Computed values

Compound & Space group & System & Functional & Refractive index at 266 nm, if that lies below the direct gap & Birefringence at 266 nm, if that lies below the direct gap \\
\hline
BaC₂O₅ & Pc & gap: HSE06, wavelength: 266, thickness: 500 & r2SCAN with independent particles and HSE06's gap, at 266 nm & 1.67 & 0.285 \\
AcGaO₆SrTi & F-43m & gap: own, wavelength: 266, thickness: 500 & r2SCAN with independent particles and PBE0's gap, at 266 nm & 2.27 & 0.000 \\